crystal  space group  case  method  remark  result
O vacancy containing two H atoms in an a-InGaZnO4 model cooled at 3 K/ps  -  -  HISS  a learned potential made the glass; not checked against measurements; in r2SCAN it would probably ionise first at some sites  standard deviation of the easiest single hop's barrier height over sites, for H hopping from metal to metal in charge state 0 0.39 eV; std. dev. over sites of the min. single-hop barrier height, 2 H on metals → H on metal + OH, q = 0 0.52 eV; scatter across sites (one standard deviation) of the lowest single-hop barrier to association of two cation-bound H atoms into H2 in charge state 0 0.17 eV
Ga2O3 in the amorphous state  -  O atom (neighbours Ga at 1.81 Å (which has 4 O), Ga at 1.87 Å (5 O), Ga at 2.01 Å (5 O); 2.74 Å from the defect) at an O vacancy holding one H (charge 0; as H on metal; the missing O was bonded to 2 Ga; nearest metals Ga at 1.2 Å, Ga at 2.2 Å, Ga at 3.2 Å, Ga at 3.5 Å and Ga at 3.5 Å)  r2SCAN meta-GGA  not checked against measurements; a learned potential made the glass; this form is never the stable one in HSE06  ¹⁷O isotropic hyperfine coupling constant -32.3 MHz; smallest-magnitude ¹⁷O A-tensor principal component -26.0 MHz; ¹⁷O hyperfine tensor eigenvalue of second-largest magnitude -26.6 MHz; ¹⁷O hyperfine principal value (largest in magnitude) -44.3 MHz
a-In-Ga-O (cation ratio In:Ga = 1:1)  -  Ga atom (bonded to 5 O at 1.84 to 2.14 Å), quenched, defect-free, sample ID 4  r2SCAN meta-GGA  such values missed their lab check; a learned potential made the glass  C_Q(⁷¹Ga) -12.9 MHz; EFG asymmetry parameter η 0.26
W on Ga's site with added H near the interface of amorphous SiO2 on amorphous InGaZnO4 (model 2)  -  4.0 Å into the amorphous InGaZnO4 from interface 1  r2SCAN meta-GGA  one site in one model; includes a wider rearrangement of the stack; an unsure charge correction; not checked against measurements  binding energy relative to interstitial H 5.0 Å into amorphous InGaZnO4, bound positive, Fermi level at the amorphous InGaZnO4 valence band edge -0.43 eV; binding energy versus interstitial H 5.0 Å into amorphous InGaZnO4, positive if bound, EF at the center of the a-InGaZnO4 band gap -0.43 eV; E_bind (> 0 if bound) relative to interstitial H 5.0 Å into amorphous InGaZnO4, EF at CBM (a-InGaZnO4) -0.43 eV
gas-phase reaction MoCpMe(CO)3 + NH3 → MoMe(NH2)(CO)3 + CpH  -  -  PBE0-D3(BJ)  -  magnitude of the imaginary frequency at the transition state 891 1/cm; breaking N-H bond length in the transition state 1.542 Å; breaking Mo-C bond length in the transition state 3.486 Å; forming C-H bond length in the transition state 1.254 Å; forming Mo-N bond length in the transition state 2.111 Å
gas-phase reaction SiH2Br2 → SiBr2 + H2  -  -  RPBE//PBE0-D3(BJ)  the same calculation in ωB97M-V missed its lab check on main-group barriers  enthalpy of activation at 298 K for a single step 255.8 kJ mol⁻¹
second intermediate in the aqueous cleavage of the Si-N bond of Si(NH2)3-NH2 (a cluster model of silicon nitride) by water (helped by acetic acid)  -  3 further explicit waters, etchant at 1 mol/L, associative path; at this point: adduct  ωB97M-V/SMD//B3LYP-D4  -  Si(central)–N(leaving) Wiberg index 0.37; IAO-derived charge of the silicon center 1.72 e; partial charge on the leaving nitrogen from intrinsic atomic orbital analysis -0.77 e; WBI of the newly formed Si–O bond 0.56
diamond cubic elemental silicon  Fd-3m  Vac_Si–Ga_Si, spin magnetic moments of 0 and 1 μB in charge states +1 and 0, respectively  r2SCAN meta-GGA  the carrier changes its orbital on the way; such barriers missed their lab check, and real ones can be far lower  electron capture barrier from Marcus theory (initial charge state +1) 0.84 eV; classical hole-capture energy barrier from the crossing of the configuration-coordinate curves, initial charge 0 0.00 eV; Eb (Marcus), hole capture, q = 0 0.00 eV
bare GaN(10-10)  -  etch step CH3F(g) → CH3 (on 1 N) + F (on 1 Ga) (CH3F breaking its C-F bond), 0.99 nm² cell  r2SCAN+rVV10  -  highest occupied level of the slab relative to the vacuum level before reaction -5.88 eV; E_LUMO − E_vac of the slab before reaction -3.96 eV; Δμ⊥ per cell (initial surface → TS, outward positive) 0.27 e Å
4H-carborundum  P6_3mc  diffusion of interstitial oxygen, path: the lowest for long-range travel within one plane, charge -2  r2SCAN meta-GGA  a rival form or path lies close; unreliable, as a carrier is only weakly bound; not checked against measurements  migration energy Em at ΔV/V0 = -1.5% (hydrostatic) 3.173 eV; migration energy Em at ΔV/V0 = +1.5% (hydrostatic) 3.093 eV; migration barrier Em (ε_biaxial = -2%, (001) plane) 3.223 eV; migration barrier Em (ε_biaxial = +2%, (001) plane) 2.953 eV; lowest migration barrier over all orientations with uniaxial stress along [100] giving -1% strain 3.073 eV; lowest migration barrier over all orientations with uniaxial stress along [100] giving +1% strain 3.009 eV
Rh3Te8  R-3  r²SCAN geometry  PBEsol + Boltzmann transport with a constant relaxation time  the same calculation in r2SCAN missed its lab check on Hall coefficients for a constant mean free path; without dispersion, so weakly bound layers or chains may lie too far apart; so anisotropic that a polycrystal's value can lie far from the mean  weak-field ordinary Hall coefficient at 295 K with the magnetic field along the a axis -12.5 ×10⁻¹⁰ m³/C; low-field ordinary Hall coefficient RH at 295 K for B ∥ c -15.1 ×10⁻¹⁰ m³/C; low-field ordinary Hall constant at 295 K, averaged over field directions (positive if hole-like) -13.4 ×10⁻¹⁰ m³/C
a-Si3N4 surface bearing 4.3 NH2 groups and 4.3 NH groups per nm²  -  bis(tert-butylimido)bis(dimethylamido)molybdenum adsorbed on a full inhibitor layer of acetic acid (bound by AcOH + NH2* → C2H3O2* + NH3; 4.3 per nm²), less one molecule per cell,, slab cell with a surface area of 1.16 nm²  optB88-vdW//r2SCAN+rVV10  not checked against measurements; one patch of a glass that a learned potential made; the slab has a lower form  energy of molecular adsorption, with negative values meaning bound -1.27 eV